First-principles data

Crystal & Symmetry & System & Theory & Average electron effective mass [m₀] \\
\hline
In$_{3}$N$_{5}$Sc$_{2}$ & C2/m, no. 12 & - & PBEsol & 0.18 \\
Ca$_{4}$SnTe$_{5}$ & I4/mmm, no. 139 & external pressure of 6 GPa & r2SCAN & 0.34 \\